Computed values

MgHfIrAl in No. 216, temp. 600 K | r²SCAN | size of cubic forces relative to harmonic forces in per cent for classical thermal motion 16 | percentage share of four-phonon interactions in the scattering of heat-conducting phonons 8 | coherence contribution to lattice thermal conductivity in percent 4